DFT results

With MS2, we obtain for WReSSe3 [P3m1, No. 156] a density of electronic states g(E) within roughly 0.2 eV on either side of the Fermi level of 0.464 states/eV per atom.

Calculations on Zr2Ti3N5 [R-3m] with revPBE yield a density of electronic states g(E) within roughly 0.2 eV on either side of the Fermi level of 0.394 states/eV per atom.

With r2SCAN+rVV10, we obtain for ScIrSi3 [I4mm, No. 107] ([110] axis strained by +4.5%, remaining dimensions unchanged) a density of electronic states g(E) within roughly 0.2 eV on either side of the Fermi level of 0.283 states/eV per atom.

With WC, we obtain for vanadium diarsenide [P6222, No. 180] (at the lattice parameters of VSi2) a density of electronic states g(E) within roughly 0.2 eV on either side of the Fermi level of 0.593 states/eV per atom.

With PBEsol, we obtain for CoPtCuNi [P4mm, No. 99] (at the lattice parameters of CoPtPdNi) a density of electronic states g(E) within roughly 0.2 eV on either side of the Fermi level of 1.102 states/eV per atom, an average Fermi velocity of 2.824 10⁵ m/s, a spin polarization ratio near the Fermi energy of -58.94 % and a max. atomic spin moment m_s of 1.849 μ_B.

With PBEsol, we obtain for HfGeSi [F222, No. 22] a density of electronic states g(E) within roughly 0.2 eV on either side of the Fermi level of 0.306 states/eV per atom.

Calculations on TaRu [P4/mmm] (-2% biaxial strain in the (001) plane) with r²SCAN yield a density of electronic states g(E) within roughly 0.2 eV on either side of the Fermi level of 0.981 states/eV per atom and an average Fermi velocity of 5.195 10⁵ m/s.

With PBE+D2, we obtain for FeCoPdNi [Pmmm, No. 47] a density of electronic states g(E) within roughly 0.2 eV on either side of the Fermi level of 0.776 states/eV per atom, an average Fermi velocity of 3.328 10⁵ m/s, a spin polarization ratio near the Fermi energy of -61.40 % and a max. atomic spin moment m_s of 2.968 μ_B.

Calculations on RhCuAl4 [P4/mmm, No. 123] (P = 12 GPa) with SCAN yield a density of electronic states g(E) within roughly 0.2 eV on either side of the Fermi level of 0.403 states/eV per atom.

With PBE, we obtain for CeLiBi [F-43m] (remark: doubtful) a density of electronic states g(E) within roughly 0.2 eV on either side of the Fermi level of 3.523 states/eV per atom.

With PBEsol, we obtain for elemental silver [Fm-3m, No. 225] (P = 6 GPa) a density of electronic states g(E) within roughly 0.2 eV on either side of the Fermi level of 0.255 states/eV per atom, an average Fermi velocity of 14.43 10⁵ m/s and a melting point of 1545 K. In the lab, Ag (fcc, Fm-3m) at ambient pressure shows a melting point of 1235 K.

With PBEsol, we obtain for Ge3Si2C [P3m1, No. 156] ((11-20) plane strained biaxially by +2%) a density of electronic states g(E) within roughly 0.2 eV on either side of the Fermi level of 0.095 states/eV per atom, a strain energy per atom of 8.755 meV/atom and a direction-averaged in-plane stress σ_ip (positive for tension) of 3.857 GPa.